Calculated properties

gas-phase dissociative ionization e⁻ + isoprene → CH2CHC(CH2)2⁺ (rearranged) + H + 2 e⁻, parent molecule: 2-methyl-1,3-butadiene
functional: B2GP-PLYP-D3(BJ)//ωB97X-D3(BJ)
remark: this method's mean absolute error is over its lab check's limit
0 K thermochemical threshold energy: 11.68 eV

the gas-phase dissociative ionization e⁻ + TaO(OH)2 → TaO(OH)⁺ + OH + 2 e⁻
functional: PBE0-D3(BJ)//ωB97X-D3(BJ)
remark: not checked against measurements
0 K thermochemical threshold energy: 13.00 eV

the gas-phase dissociative ionization e⁻ + HfCp2Cl → HfCpCl + Cp⁺ + 2 e⁻
functional: r2SCAN-D4//ωB97X-D3(BJ)
remark: not checked against measurements; a ground state's spin is unsure
0 K thermochemical threshold energy: 12.69 eV

gas-phase dissociative ionization e⁻ + SnCl2(OMe) → SnCl(OMe) + Cl⁺ + 2 e⁻
functional: r2SCAN-D4//ωB97X-D3(BJ)
remark: not checked against measurements
0 K thermochemical threshold energy: 15.02 eV

the gas-phase dissociative electron attachment e⁻ + InMe2(OSiMe3) → InMe2 + OSiMe3⁻
functional: PBE0-D3(BJ)//ωB97X-D3(BJ)
remark: not checked against measurements
0 K thermochemical threshold energy: 1.29 eV

the gas-phase dissociative electron attachment e⁻ + SbOCl3 → SbOCl2⁻ + Cl
functional: r2SCAN-D4//ωB97X-D3(BJ)
remark: not checked against measurements
0 K thermochemical threshold energy: -1.36 eV

the gas-phase dissociative ionization e⁻ + WHF3 → WHF2 + F⁺ + 2 e⁻
functional: PBE0-D3(BJ)//ωB97X-D3(BJ)
remark: not checked against measurements; a ground state's spin is unsure
0 K thermochemical threshold energy: 22.88 eV

reaction HfH<sub>2</sub>F(g) + e⁻ → HfH<sub>2</sub>(g) + F⁻(g)
functional: PBE0-D3(BJ)//ωB97X-D3(BJ)
remark: not checked against measurements; a structure keeps a stray imaginary mode
0 K thermochemical threshold energy: 3.77 eV

the gas-phase dissociative electron attachment e⁻ + GeH2Br → GeH2⁻ + Br
functional: r2SCAN-D4//ωB97X-D3(BJ)
remark: not checked against measurements
0 K thermochemical threshold energy: 1.44 eV

the gas-phase dissociative ionization e⁻ + VF3 → VF2 + F⁺ + 2 e⁻
functional: CCSD(T)//ωB97X-D3(BJ)
remark: not checked against measurements
0 K thermochemical threshold energy: 22.56 eV

gas-phase dissociative ionization e⁻ + HfBr(NMe2) → Hf(NMe2) + Br⁺ + 2 e⁻
functional: CCSD(T)//ωB97X-D3(BJ)
remark: not checked against measurements; includes a large, rough spin-orbit shift; the spin-orbit correction may lower a closed shell slightly too much
0 K thermochemical threshold energy: 16.25 eV

reaction Rh(CO)<sub>3</sub>(NO)(g) + e⁻ → Rh(CO)<sub>3</sub>(g) + NO⁻(g)
functional: B2GP-PLYP-D3(BJ)//ωB97X-D3(BJ)
remark: not checked against measurements; the double hybrid and the other functionals disagree
0 K thermochemical threshold energy: 2.26 eV